DFT results

copper (Cu) (Fm-3m, cubic), Mg-Mg pair (Mg on Cu's site), supercell of 108 sites, pair distance 4.39 Å, ideal sites 4.37 Å apart, 2 shared host neighbours by r2SCAN (remark: this method missed its lab check on indium's pairs in Cu and Ag) -> E$_{b}$ (positive if bound) 0.004 eV
molybdenum (Mo) (Im-3m, cubic), C-H pair (interstitial C and interstitial H), 108-site cell, d(C–H) = 3.92 Å, 1 host neighbor in common, CN(C–Mo) = 6, CN(H–Mo) = 4 by r2SCAN (remark: not checked against measurements; the interaction reaches far, so further shells and periodic images may matter) -> E$_{b}$ (positive if bound) 0.098 eV
isolated Ta atom on suspended single-layer h-BN containing a V_B, strained 4% biaxially in tension by r²SCAN+rVV10 (remark: this method missed its lab check) -> depth of the deepest binding site below the free-atom energy (positive if bound) 12.15 eV, energy at the penetration transition state, referenced to the free atom -11.91 eV, energy relative to bulk Ta at its deepest site -3.84 eV, E$_{f}$ of the penetration transition state (μ_Ta = bulk Ta) -3.60 eV, relative energy of the deepest site (zero: adatom on pristine sheet) -11.02 eV, energy at the through-sheet saddle point with respect to an adatom on the defect-free sheet -10.79 eV
individual Pb atom on a free-standing 1H-TaS$_{2}$ monolayer in which O occupies one S site of the upper S plane by RPBE on rev-vdW-DF2 geometries (remark: the same calculation in r2SCAN+rVV10 missed its lab check) -> depth of the deepest binding site below the free-atom energy (positive if bound) 2.98 eV, energy at the penetration transition state, referenced to the free atom 2.17 eV, relative energy of the deepest site (zero: adatom on pristine sheet) 0.01 eV, energy at the through-sheet saddle point with respect to an adatom on the defect-free sheet 5.16 eV
one Sr atom on a substrate-free 1T-SnS$_{2}$ single layer with an isolated S vacancy in the upper atomic plane of S by r²SCAN+rVV10 (remark: this method missed its lab check; a lower state that displaces an atom of the sheet isn't counted) -> depth of the deepest binding site below the free-atom energy (positive if bound) 4.78 eV, energy relative to bulk Sr at its deepest site -2.80 eV, relative energy of the deepest site (zero: adatom on pristine sheet) -0.77 eV
nickel monoaluminide (NiAl) (Pm-3m, cubic), Mn-O pair (Mn on Al's site and O off-centre on a vacant Ni site), CsCl structure type, 108-site cell, separated by 3.24 Å (2.48 Å between the unrelaxed lattice sites), 1 common host neighbour(s), O with 4 Al and 1 Ni neighbours by PBEsol on rescaled r²SCAN geometries (remark: not checked against measurements; may include binding to the vacancy beside O) -> E$_{b}$ (positive if bound) -0.034 eV
one Ca atom on free-standing monolayer 1H-MoSe2 with two neighbouring empty Se columns by rev-vdW-DF2 on r²SCAN+rVV10 geometries (remark: the same calculation in r2SCAN+rVV10 missed its lab check) -> depth of the deepest binding site below the free-atom energy (positive if bound) 4.24 eV, energy at the penetration transition state, referenced to the free atom -2.83 eV, relative energy of the deepest site (zero: adatom on pristine sheet) -3.22 eV, energy at the through-sheet saddle point with respect to an adatom on the defect-free sheet -1.81 eV
one Sc atom on free-standing pristine monolayer 1H-MoTe2 by RPBE on r²SCAN+rVV10 geometries (remark: the same calculation in r2SCAN+rVV10 missed its lab check; at its deepest site the atom has taken the place of one Mo, which it pushed off) -> depth of the deepest binding site below the free-atom energy (positive if bound) 2.73 eV
one Pt atom on free-standing pristine monolayer 1H-MoS2, at 6% biaxial tension by RPBE on r²SCAN+rVV10 geometries (remark: the same calculation in r2SCAN+rVV10 missed its lab check) -> depth of the deepest binding site below the free-atom energy (positive if bound) 2.56 eV, energy at the penetration transition state, referenced to the free atom -0.98 eV
Nb (Im-3m), H-O pair (interstitial H and interstitial O), 108-site supercell, 4.08 Å apart, sharing 1 host neighbour, H beside 4 Nb, O beside 6 Nb by PBEsol on rescaled r²SCAN geometries (remark: not checked against measurements) -> E$_{b}$ (positive if bound) 0.064 eV
copper dialuminide (CuAl$_{2}$) (I4/mcm, tetragonal), Mn-N pair (Mn on Cu's site and interstitial N), θ phase, supercell of 96 sites, pair separation 5.69 Å, no common host neighbour, N coordinated by 4 Al by RPBE on rescaled r²SCAN geometries (remark: not checked against measurements; the functionals find different magnetic states) -> E$_{b}$ (positive if bound) -0.012 eV
Ru (P63/mmc), C-P pair (interstitial C and P on Ru's site), 96-site supercell, 3.48 Å apart, sharing 3 host neighbours, C beside 6 Ru by PBEsol on rescaled r²SCAN geometries (remark: not checked against measurements; the interaction reaches far, so further shells and periodic images may matter) -> E$_{b}$ (positive if bound) 0.074 eV
one Ca atom on substrate-free monolayer 1H-WSe$_{2}$ with a W-centred vacancy complex that includes all six Se neighbours, three from each face by r²SCAN+rVV10 (remark: this method missed its lab check; the empty opening is metastable) -> depth of the deepest binding site below the free-atom energy (positive if bound) 5.60 eV, energy at the penetration transition state, referenced to the free atom -5.48 eV, energy relative to bulk Ca at its deepest site -3.37 eV, E$_{f}$ of the penetration transition state (μ_Ca = bulk Ca) -3.24 eV, relative energy of the deepest site (zero: adatom on pristine sheet) -4.63 eV, energy at the through-sheet saddle point with respect to an adatom on the defect-free sheet -4.51 eV
individual Bi atom on a free-standing 1H-MoTe$_{2}$ monolayer in which O occupies one Te site of the upper Te plane by HSE06+rVV10 on r²SCAN+rVV10 geometries (remark: the same calculation in r2SCAN+rVV10 missed its lab check) -> depth of the deepest binding site below the free-atom energy (positive if bound) 0.68 eV, energy at the penetration transition state, referenced to the free atom 2.00 eV, relative energy of the deepest site (zero: adatom on pristine sheet) -0.21 eV, energy at the through-sheet saddle point with respect to an adatom on the defect-free sheet 2.47 eV
one Sr atom on substrate-free monolayer 1H-MoSe$_{2}$ with a Mo-centred vacancy complex that includes all six Se neighbours, three from each face by rev-vdW-DF2 on r²SCAN+rVV10 geometries (remark: the same calculation in r2SCAN+rVV10 missed its lab check; the empty opening is metastable) -> depth of the deepest binding site below the free-atom energy (positive if bound) 5.15 eV, energy at the penetration transition state, referenced to the free atom -4.73 eV, relative energy of the deepest site (zero: adatom on pristine sheet) -4.16 eV, energy at the through-sheet saddle point with respect to an adatom on the defect-free sheet -3.73 eV
cobalt (Co) (Fm-3m, cubic), Mn-O pair (Mn on Co's site and interstitial O), 108-site cell, pair distance 3.09 Å, 3 common host neighbours, O with 6 Co neighbours, moments parallel by RPBE on rescaled r²SCAN geometries (remark: not checked against measurements) -> E$_{b}$ (positive if bound) -0.014 eV
NiSi (Pnma), As-N pair (As on Si's site and N off-centre on a vacant Ni site), MnP type structure, 96-site supercell, 4.15 Å apart, on lattice sites 3.48 Å apart, sharing no host neighbours, N beside 3 Si and 1 Ni by r2SCAN (remark: not checked against measurements; may include binding to the vacancy beside N; the interaction reaches far, so further shells and periodic images may matter) -> E$_{b}$ (positive if bound) -0.091 eV
Pb single atom + V_Te(top) in free-standing 1H-MoTe$_{2}$ monolayer by RPBE on r²SCAN+rVV10 geometries (remark: the same calculation in r2SCAN+rVV10 missed its lab check) -> depth of the deepest binding site below the free-atom energy (positive if bound) 2.67 eV, energy at the penetration transition state, referenced to the free atom 1.06 eV, relative energy of the deepest site (zero: adatom on pristine sheet) -2.02 eV, energy at the through-sheet saddle point with respect to an adatom on the defect-free sheet 1.72 eV
Ir (Fm-3m), C-F pair (interstitial C and F off-centre on a vacant Ir site), 108-site supercell, 1.33 Å apart, sharing 3 host neighbours, C beside 3 Ir, F beside 12 Ir by PBEsol on rescaled r²SCAN geometries (remark: not checked against measurements; may include binding to the vacancy beside F; the interaction reaches far, so further shells and periodic images may matter) -> E$_{b}$ (positive if bound) 1.163 eV
single B atom on suspended monolayer h-BN with a tetravacancy formed by removing one N and its three nearest neighbours, its 6 edge atoms substituted by O by HSE06-D3(BJ) on r²SCAN+rVV10 geometries (remark: barely checked against measurements) -> E(host) + E(free atom) − E(host + atom) at the lowest-energy site 2.43 eV, change in adsorption energy from the pristine sheet to the deepest site, negative if more strongly bound -1.84 eV
one Hf atom on free-standing monolayer 1H-MoS$_{2}$ with O substituting both S atoms of one column by RPBE on r²SCAN+rVV10 geometries (remark: the same calculation in r2SCAN+rVV10 missed its lab check; the atom pulls one of the sheet's from its place) -> depth of the deepest binding site below the free-atom energy (positive if bound) 4.38 eV, energy at the penetration transition state, referenced to the free atom -0.75 eV, relative energy of the deepest site (zero: adatom on pristine sheet) -2.44 eV, energy at the through-sheet saddle point with respect to an adatom on the defect-free sheet 1.19 eV